Simulation summary

| crystal | case | theory | remark | result |
|---|---|---|---|---|
| a-SiOCN containing 11 at.% H (Si40O40N18C10H14 cell) | reaction Si-O + CH3OH → Si-OCH3 + H-O of one molecule with one Si-O bond, lowest value found among bonds of this type | r²SCAN+rVV10 | barely checked against measurements; the glass is a bond-switching model; probably about 0.2 eV too low, to judge by coupled cluster on molecules | transition state energy E_TS (referenced to the free gas and pristine glass) 0.00 eV |
| GeO2 glass | reaction Ge-O + HCl → Ge-Cl + H-O of one molecule with one Ge-O bond, for one representative 1.75 Å Ge–O bond, attacked Ge coordinated by 4 O, leaving O by 2 Ge, Ge–O–Ge angle 126° | rev-vdW-DF2 on r²SCAN+rVV10 geometries | barely checked against measurements; a learned potential made the glass; probably about 0.2 eV too low, to judge by coupled cluster on molecules; the highest of 2 saddles | transition state energy E_TS (referenced to the free gas and pristine glass) 0.65 eV; E_a (from the molecule's lowest state next to the bond) 0.90 eV |
| Si2N2O glass | reaction Si-O + CH3OH → Si-OCH3 + H-O of one molecule with one Si-O bond, one bond selected for low TS and product energies, r = 1.63 Å, CN(attacked Si) = 3 O + 1 N, CN(leaving O) = 2 Si, angle at the leaving atom 120° | rev-vdW-DF2 on r²SCAN+rVV10 geometries | barely checked against measurements; a learned potential made the glass; probably about 0.2 eV too low, to judge by coupled cluster on molecules; the attacked bond doesn't fully break | transition state energy E_TS (referenced to the free gas and pristine glass) 0.48 eV; E_a (from the molecule's lowest state next to the bond) 1.00 eV |
| Zn2SiO4 glass | reaction Si-O + H2 → Si-H + H-O of one molecule with one Si-O bond, avg. over 3 typical bond sites | r²SCAN+rVV10 | barely checked against measurements; a learned potential made the glass; probably about 0.2 eV too low, to judge by coupled cluster on molecules; the search is unsure in glasses with a metal; reducing the cations instead may be far more favourable; many such bonds gave no path; at some sites the attacked bond doesn't fully break; a higher saddle may lie on the way; at some sites a higher saddle may lie on the way | transition state energy E_TS (referenced to the free gas and pristine glass) 1.99 eV; E_a (from the molecule's lowest state next to the bond) 1.99 eV |
| GeS2 glass | reaction S-S + H2 → S-H + H-S of one molecule with one S-S bond, lowest value found among bonds of this type | r²SCAN+rVV10 | barely checked against measurements; a learned potential made the glass; probably about 0.2 eV too low, to judge by coupled cluster on molecules | transition state energy E_TS (referenced to the free gas and pristine glass) 2.01 eV |
| HfSiO4 glass | reaction Si-O + CH3OH → Si-OCH3 + H-O of one molecule with one Si-O bond, at one Si–O–Hf linkage of 103° chosen for a low-energy product, scissile bond 1.59 Å, 4 O around the attacked Si, 1 Si and 1 Hf around the leaving O | r²SCAN on r²SCAN+rVV10 geometries | barely checked against measurements; a learned potential made the glass; probably about 0.2 eV too low, to judge by coupled cluster on molecules; the search is unsure in glasses with a metal; leaves out any barrier to the bond's final parting | transition state energy E_TS (referenced to the free gas and pristine glass) 1.17 eV |
| InGaZnO4 glass | reaction In-O + NH3 → In-NH2 + H-O of one molecule with one In-O bond, one typical site: 2.14 Å bond, attacked In with 6 O neighbors, leaving O with 1 Ga and 2 In neighbors, angles to the bond 120° and 131° | rev-vdW-DF2 on r²SCAN+rVV10 geometries | barely checked against measurements; a learned potential made the glass; other bonds change too; probably about 0.2 eV too low, to judge by coupled cluster on molecules; the search is unsure in glasses with a metal | transition state energy E_TS (referenced to the free gas and pristine glass) 2.32 eV; E_a (from the molecule's lowest state next to the bond) 0.41 eV |
| a-Si:H (10% H, H12Si108 cell) | reaction Si-H + NH3 → Si-NH2 + H2 of one molecule with one Si-H bond, one 1.51 Å Si–H bond chosen for a low-energy product, attacked Si bonded to 1 H and 3 Si, leaving H bonded to 1 Si | PBE0-D3(BJ) on r²SCAN+rVV10 geometries | barely checked against measurements; a learned potential made the glass; some cells of the glass have a lower form; probably about 0.2 eV too low, to judge by coupled cluster on molecules; the highest of 2 saddles | transition state energy E_TS (referenced to the free gas and pristine glass) 0.79 eV |